{"formula": "silver copper chloride Ag6CuCl12", "sg": "#2", "xc": "r2SCAN+U+rVV10", "nearest neighbours (Cu–Cl) [Å]": 2.23, "nearest neighbours (Ag–Cl) [Å]": 2.40}
{"formula": "francium rubidium hydride Fr3Rb5H8", "sg": "#166", "xc": "r2SCAN+rVV10", "hole mass (in the ab plane) [m_e]": 0.90, "hole mass (along c) [m_e]": 0.69}
{"formula": "C17H13AgClN3S", "sg": "#2", "xc": "r2SCAN+rVV10", "mean Bader charge (Ag) [e]": 0.47, "mean Bader charge (C) [e]": 0.17, "mean Bader charge (N) [e]": -1.32, "mean Bader charge (H) [e]": 0.08, "mean Bader charge (S) [e]": 0.27, "mean Bader charge (Cl) [e]": -0.66}
{"formula": "ordered Sr3.5Ca0.5PtO6", "sg": "#155", "xc": "hybrid DFT (HSE06)", "calculated band gap [eV]": 4.0}
{"formula": "magnesium silver germanide MgAg14Ge", "sg": "#38", "xc": "DFT (r2SCAN)", "states at the Fermi level per eV per atom of its element (Ag 4d)": 0.041, "states at the Fermi level per eV per atom of its element (Ge 4s)": 0.083, "states at the Fermi level per eV per atom of its element (Ge 4p)": 0.60}
{"formula": "Y-Zr-Cu compound YZr2Cu9", "sg": "#166", "xc": "DFT (r2SCAN)", "plasma frequency [eV]": 3.05, "rms Fermi velocity [×10⁵ m/s]": 2.73, "resistivity times mean free path [×10⁻¹⁶ Ω m²]": 15.4, "lowest plasma frequency [eV]": 2.64, "highest plasma frequency [eV]": 3.24, "resistivity times mean free path along best axis [×10⁻¹⁶ Ω m²]": 13.5}
{"formula": "Rb3K2CuAs2", "sg": "R-3m", "xc": "r2SCAN+rVV10", "quadrupole coupling size (Cu) [MHz]": 52.2, "highest NQR line (Cu) [MHz]": 26.1, "field gradient Vzz (As) [×10²¹ V/m²]": -0.062, "field gradient's asymmetry (As)": 0.00, "quadrupole coupling size (As) [MHz]": 0.465, "highest NQR line (As) [MHz]": 0.232}
{"formula": "Ca4Al2(CO3)(OH)12·5H2O", "sg": "#1", "xc": "r2SCAN+rVV10", "electron mass (at 25° from [1−11]) [m_e]": 0.53, "electron mass (at 12° from [11−1]) [m_e]": 0.54, "electron mass (at 9° from [1−1−1]) [m_e]": 0.64}
{"formula": "silver zinc fluoride Ag2ZnF8", "sg": "#14", "xc": "hybrid DFT (HSE06)", "calculated least direct gap [eV]": 2.98, "calculated band gap with spin-orbit coupling [eV]": 2.92}
{"formula": "NaAg2NiCl6", "sg": "P1", "xc": "r2SCAN+U", "field gradient Vzz (Na) [×10²¹ V/m²]": 0.171, "field gradient's asymmetry (Na)": 0.56, "quadrupole coupling size (Na) [MHz]": 0.429, "highest NQR line (Na) [MHz]": 0.226, "field gradient Vzz (Ni) [×10²¹ V/m²]": 1.64, "field gradient's asymmetry (Ni)": 0.10}
{"formula": "lithium actinium cadmium oxide LiAcCd2O4", "sg": "#63", "xc": "DFT (r2SCAN)", "hole mass (along c) [m_e]": 0.75, "hole mass (along a) [m_e]": 3.1, "hole mass (along b) [m_e]": 27}
{"formula": "magnesium copper phosphide Mg3Cu4P4", "sg": "#71", "xc": "DFT (r2SCAN)", "resistivity times mean free path along worst axis [×10⁻¹⁶ Ω m²]": 47.6}
{"formula": "barium lanthanum telluride Ba3La4Te8", "sg": "#12", "xc": "r2SCAN+rVV10", "energy of formation [eV per atom]": -1.9}
{"formula": "Ti-W compound Ti3W", "sg": "#225", "xc": "DFT (r2SCAN)", "reflectance (450 nm) [%]": 47, "reflectance (550 nm) [%]": 46, "reflectance (633 nm) [%]": 47, "reflectance (650 nm) [%]": 48}
{"formula": "Mg-Sn compound MgSn3", "sg": "#194", "xc": "DFT (r2SCAN)", "plasma frequency [eV]": 7.57, "rms Fermi velocity [×10⁵ m/s]": 11.2, "resistivity times mean free path [×10⁻¹⁶ Ω m²]": 10.1, "lowest plasma frequency [eV]": 7.26, "highest plasma frequency [eV]": 8.16, "resistivity times mean free path along best axis [×10⁻¹⁶ Ω m²]": 8.70}
{"formula": "La2Ni3GaSn4", "sg": "P-4m2", "xc": "DFT (r2SCAN)", "quadrupole coupling size (Ga) [MHz]": 22.0, "highest NQR line (Ga) [MHz]": 11.0}